Calculated properties

Q: What does AFQMC on the volume (with the RPA's size correction) give for half-Heusler LiCdAs?
A: The bulk modulus by AFQMC is 61.5 GPa, the volume by AFQMC is 20.40 Å³ per atom and the correction by AFQMC to the volume is -1.1 %.

Task: estimate the AFQMC on the volume (with the RPA's size correction) result for chalcopyrite CuGaTe2 (I-42d).
Answer: bulk modulus by AFQMC 55.6 GPa, volume by AFQMC 27.12 Å³ per atom and correction by AFQMC to the volume -0.8 %
As measured, it has a bulk modulus of 44 GPa (chalcopyrite).

Q: What does AFQMC on the volume (with the RPA's size correction) give for MgBe2Se3 (Cc)?
A: The bulk modulus by AFQMC is 70.1 GPa, the volume by AFQMC is 19.65 Å³ per atom and the correction by AFQMC to the volume is -1.4 %.

Task: estimate the AFQMC on the volume (with the RPA's size correction) result for BeTe (F-43m).
Answer: bulk modulus by AFQMC 61.4 GPa, volume by AFQMC 22.30 Å³ per atom and correction by AFQMC to the volume -1.5 %
As measured, it has a bulk modulus of 66.8 GPa.

Task: estimate the AFQMC on the volume (with the RPA's size correction) result for orthorhombic ZnSiN2 (Pna21).
Answer: bulk modulus by AFQMC 214 GPa, volume by AFQMC 10.35 Å³ per atom and correction by AFQMC to the volume 0.7 %

Q: What does AFQMC on the volume (with the RPA's size correction) give for spinel CdGa2O4 (Fd-3m)?
A: The bulk modulus by AFQMC is 183 GPa, the volume by AFQMC is 11.45 Å³ per atom and the correction by AFQMC to the volume is 0.4 %.

Task: estimate the AFQMC on the volume (with the RPA's size correction) result for tetragonal NaYZn2F8 (I422, #97).
Answer: bulk modulus by AFQMC 63.2 GPa, volume by AFQMC 12.14 Å³ per atom and correction by AFQMC to the volume -1.0 %

Task: estimate the AFQMC on the volume (with the RPA's size correction) result for trigonal Li2AgF3 (P-3m1, #164).
Answer: bulk modulus by AFQMC 85.4 GPa, volume by AFQMC 10.01 Å³ per atom and correction by AFQMC to the volume 2.7 %